Within HSE06, BrCl₅Cs₂Li₄ in I4̄2m, No. 121 is found to have a highest zone-centre vibration of the computed cell of 386.8 cm⁻¹ and an energy of mixing from CsLi2Br3 and CsLi2Cl3 in the P-4m2 structure of 7.620 meV/atom.